First-principles data

When a neutral vacant Mn site in Pt7Mn (I4/mmm, No. 139) (32-site supercell, μ_Mn at the Mn-rich limit) is calculated with DFT (PBEsol), the defect formation enthalpy ΔH_f is 1.7 eV.

When neutral H at an interstitial site in Pd6CrMg (P4/mmm, No. 123) (pure-element reservoirs, 32-atom supercell) is calculated with DFT (PBEsol), the defect formation enthalpy ΔH_f is -0.4 eV.

When a neutral vacant B site in Ir2SrB2 (Fddd, No. 70) (pure-element reservoirs, 30-atom supercell) is calculated with HSE06 hybrid DFT (remark: doubtful: it includes the strain energy of another functional's geometry), the defect formation enthalpy ΔH_f is 2.7 eV.

We ran HSE06 hybrid DFT on a neutral Zr antisite on the Cu site in CuZr2As4 (P-4m2, No. 115) (pure-element reservoirs, 28-atom supercell) (remark: doubtful: it includes the strain energy of another functional's geometry) and found that its defect formation enthalpy ΔH_f is 0.5 eV.

We ran PET-OMat-S (machine-learned potential) on a neutral Si antisite on the Ag site in Ag2YSi2 (I4/mmm, No. 139) (pure-element reservoirs, 25-atom supercell) and found that its defect formation enthalpy ΔH_f is 1.1 eV.

When a neutral vacant Cu site in CuCaSb (P63/mmc, No. 194) (pure-element reservoirs, 24-atom supercell) is calculated with HSE06 hybrid DFT (remark: doubtful: it includes the strain energy of another functional's geometry), the defect formation enthalpy ΔH_f is 0.5 eV.

We ran DFT (PBEsol) on a neutral vacant Cu site in CuNiNb6 (I4/mmm, No. 139) (pure-element reservoirs, 32-atom supercell) and found that its defect formation enthalpy ΔH_f is 1.6 eV.

We ran HSE06 hybrid DFT on a neutral Ca-on-Cd antisite in CaPdCd (Pnma) (24-atom cell, from the pure elements) (remark: doubtful: it includes the strain energy of another functional's geometry) and found that its defect formation enthalpy ΔH_f is 0.5 eV.

We ran SevenNet-0 (machine-learned potential) on a neutral vacant P site in FeRuCaP2 (I-4m2, No. 119) (pure-element reservoirs, 25-atom supercell) and found that its defect formation enthalpy ΔH_f is 2.9 eV.

We ran MS0 on a neutral Sr vacancy (23-fold site) in Sr3VSi2O8 (P-3m1) (42-atom cell, from the pure elements) (remark: doubtful: it includes the strain energy of another functional's geometry) and found that its defect formation enthalpy ΔH_f is 2.8 eV.

When neutral H at an interstitial site in Ga7PdY2 (P4mm, No. 99) (pure-element reservoirs, 30-atom supercell) is calculated with HSE06 hybrid DFT (remark: doubtful: it includes the strain energy of another functional's geometry), the defect formation enthalpy ΔH_f is 0.8 eV.

When a neutral Li interstitial in SnGe5 (P63mc) (48-atom cell, Ge-rich) is calculated with DFT (PBEsol), the defect formation enthalpy ΔH_f is -0.2 eV.

We ran MACE-MPA-0 (machine-learned potential) on a neutral vacant Yb site in In5CoYb (P4/mmm, No. 123) (pure-element reservoirs, 28-atom supercell) and found that its defect formation enthalpy ΔH_f is 1.9 eV.

When a neutral vacant Zr site in CuRh2Zr (Fm-3m, No. 225) (pure-element reservoirs, 32-atom supercell) is calculated with optB86b-vdW (remark: doubtful: it includes the strain energy of another functional's geometry), the defect formation enthalpy ΔH_f is 4.3 eV.

We ran DFT (PBEsol) on a neutral Co antisite on the vanadium site (next to 8 Co and 4 V) in Co5V3 (Cmmm, No. 65) (32-site supercell, μ_V at the V-rich limit) and found that its defect formation enthalpy ΔH_f is 0.0 eV.

When a neutral B antisite on the N site in Rh2SrB2N (I4/mmm, No. 139) (pure-element reservoirs, 30-atom supercell) is calculated with DFT (PBEsol), the defect formation enthalpy ΔH_f is 3.3 eV.

We ran PET-OMat-S (machine-learned potential) on a neutral Sn antisite on the Zr site in ZrSnCl6 (R-3, No. 148) (pure-element reservoirs, 32-atom supercell) and found that its defect formation enthalpy ΔH_f is 4.6 eV.

We ran PET-OMat-S (machine-learned potential) on a neutral As antisite on the P site in Ca3As2P (P-62m, No. 189) (pure-element reservoirs, 36-atom supercell) and found that its defect formation enthalpy ΔH_f is 0.1 eV.

We ran DFT-LDA on a neutral Nb vacancy in LiSc2NbO6 (R3) (40-atom cell, from the pure elements) (remark: doubtful: it includes the strain energy of another functional's geometry) and found that its defect formation enthalpy ΔH_f is 18.0 eV.

When a neutral In interstitial in SrIn5 (F-43m) (24-atom cell, In-rich) is calculated with DFT-LDA (remark: doubtful: it includes the strain energy of another functional's geometry), the defect formation enthalpy ΔH_f is -0.4 eV.

When a neutral Mn vacancy in Mg3MnN3 (Cmcm) (28-atom cell, from the pure elements) is calculated with r²SCAN+rVV10, the defect formation enthalpy ΔH_f is 5.3 eV.

When a neutral Ba antisite on the Y site in Cu2YBaGe2 (P-3m1, No. 164) (pure-element reservoirs, 24-atom supercell) is calculated with MACE-MPA-0 (machine-learned potential), the defect formation enthalpy ΔH_f is 2.4 eV.

When a neutral vacant Cu site in AlCuRhTi (F-43m, No. 216) (pure-element reservoirs, 32-atom supercell) is calculated with MACE-MPA-0 (machine-learned potential), the defect formation enthalpy ΔH_f is 0.5 eV.

When a neutral Te antisite on the Y site (next to 3 Se and 3 Te) in Y8PTe4Se3 (R-3m, No. 166) (pure-element reservoirs, 32-atom supercell) is calculated with DFT (PBEsol) (remark: doubtful), the defect formation enthalpy ΔH_f is 2.8 eV.

We ran HSE06 hybrid DFT on a neutral vacant La site in AuPd3La2As4 (P-4m2, No. 115) (pure-element reservoirs, 30-atom supercell) (remark: doubtful: it includes the strain energy of another functional's geometry) and found that its defect formation enthalpy ΔH_f is 4.9 eV.

We ran r2SCAN meta-GGA on a neutral As antisite on the Ga site (next to 4 Sb) in Ga2In5AsSb6 (P1, No. 1) (pure-element reservoirs, 28-atom supercell) and found that its defect formation enthalpy ΔH_f is 1.6 eV.

We ran r²SCAN+D3(BJ) on a neutral Si self-interstitial in Sc3Si5 (P31m, No. 157) (24-site supercell, μ_Sc at the Sc-rich limit) and found that its defect formation enthalpy ΔH_f is 3.1 eV.

When a neutral vacant Ni site in Ni2Nb3 (I4/mmm, No. 139) (25-site supercell, μ_Nb at the Nb-rich limit) is calculated with MACE-MPA-0 (machine-learned potential), the defect formation enthalpy ΔH_f is 1.4 eV.

We ran r²SCAN+SOC on a neutral vacant Au site (next to 8 Au and 4 Cu) in CuAu4 (I4/mmm, No. 139) (25-site supercell, μ_Au at the Au-rich limit) (remark: doubtful: it includes the strain energy of another functional's geometry) and found that its defect formation enthalpy ΔH_f is 0.9 eV.

When a neutral Sb antisite on the Ni site in half-Heusler MnNiSb (F-43m, No. 216) (pure-element reservoirs, 24-atom supercell) is calculated with r2SCAN meta-GGA, the defect formation enthalpy ΔH_f is 3.7 eV.

We ran r2SCAN meta-GGA on a neutral Rh vacancy in Ta2Nb5Rh (I4/mmm) (32-atom cell, from the pure elements) and found that its defect formation enthalpy ΔH_f is 4.3 eV.

When a neutral vacant As site in Sc6SiAs2Se3 (C2/m, No. 12) (pure-element reservoirs, 36-atom supercell) is calculated with BEEF-vdW (remark: doubtful: it includes the strain energy of another functional's geometry), the defect formation enthalpy ΔH_f is 3.4 eV.